bismuth orthoborate [P2_1/c] was studied in hybrid DFT (HSE06), where its calculated direct band gap equals 4.43 eV, its calculated electronic band gap E_g with SOC included equals 3.95 eV and its calculated minimum direct band gap with spin-orbit coupling equals 4.04 eV.